DFT results

| Crystal | Symmetry | System | Method | Result |
|---|---|---|---|---|
| monoclinic Al2As4In3Sb | Cm | - | HSE06+D3(BJ) | calculated energy band gap 1.2 eV |
| trigonal CdMgSe2 (11-20) surface | P3m1 | 8.6 Å film | HSE06@PBE | ionization potential (IP) 6.7 eV |